When the point defect Bᵢ in β-trisilicon tetranitride (P6₃/m) is calculated with r2SCAN meta-GGA (remark: the guest may have taken a host atom's site), the nearest-neighbour distance dNN of B (neighbour: N), charge +1 is 1.47 Å and the nearest-neighbour distance dNN of B (neighbour: N), charge 0 is 1.52 Å.

We ran HSE06 hybrid DFT on the point defect B_Al in ordered Sc₀.₁₂₅Al₀.₈₇₅N (Cm) (chemically ordered alloy, 4b site, 4 N neighbors, mean bond length 1.89 Å) (remark: this charge state isn't settled) and found that its nearest-neighbour distance dNN of B (neighbour: N), charge +2 is 1.57 Å, its boron displacement from the lattice site in the +2 charge state is 0.28 Å, its nearest-neighbour distance dNN of B (neighbour: N), charge +1 is 1.50 Å, its boron displacement from the lattice site in the +1 charge state is 0.52 Å, its nearest-neighbour distance dNN of B (neighbour: N), charge -1 is 1.53 Å and its boron displacement from the lattice site in the -1 charge state is 0.75 Å.

When B on N's site in wurtzite InN (P63mc) is calculated with HSE06 hybrid DFT, the nearest-neighbour distance dNN of B (neighbour: N), charge +2 is 1.29 Å and the boron displacement from the lattice site in the +2 charge state is 2.97 Å.